Simulation summary

Task: estimate the DFT-HSE06 result for the nitrogen–strontium complex (N(O)–Sr(Zr)) in monoclinic zirconia (space group P21/c, #14) (charge +2, spin 1/2, on the O site with 3 Zr at a mean 2.09 Å, about C1 symmetry, nucleus: Zr with 7 O at 2.01 to 2.35 Å, 3.15 Å from the atom with the most spin) (remark: the isotropic part is numerically unsure by about 3 MHz; the isotropic part lacks core polarization).
Answer: ⁹¹Zr Fermi contact term A_iso -13.9 MHz

Task: estimate the DD-PBE0 on HSE06 geometries result for a substitutional tantalum impurity at the hafnium site (Ta(Hf)) in HZO (space group Pc, #7) (polar orthorhombic phase, Hf and Zr in alternate (001) planes, charge 0, spin 1/2, about C1 symmetry, nucleus: Zr with 7 O at 2.04 to 2.26 Å, 3.46 Å from the atom with the most spin) (remark: hardly checked against measurements for such a metal; the isotropic part is numerically unsure by about 3 MHz; the isotropic part lacks core polarization).
Answer: ⁹¹Zr Fermi contact term A_iso -7.77 MHz

Task: estimate the r2SCAN on HSE06 geometries result for the carbon–zirconium complex (C(N)–Zr(Al)) in w-aluminum nitride (charge +1, spin 1/2, about C3v symmetry, nucleus: Zr with 3 N at 2.04 Å and 1 C at 2.10 Å, part of the defect, 2.1 Å from the atom with the most spin) (remark: the isotropic part is numerically unsure by about 3 MHz; the isotropic part lacks core polarization; in a test radical the isotropic part was over 25% off the all-electron value).
Answer: ⁹¹Zr Fermi contact term A_iso -300 MHz

Q: What does r2SCAN on HSE06 geometries give for C on O's site next to Zr on Hf's site in monoclinic HfO2 (space group P21/c) (charge +3, spin 1/2, on the O site with 3 Hf at a mean 2.08 Å, about C1 symmetry, nucleus: Zr with 6 O at 2.01 to 2.22 Å and 1 C at 2.63 Å, part of the defect, 2.63 Å from the atom with the most spin) (remark: the isotropic part is numerically unsure by about 3 MHz; the isotropic part lacks core polarization; in a test radical the isotropic part was over 25% off the all-electron value)?
A: The ⁹¹Zr Fermi contact term A_iso is 3.83 MHz.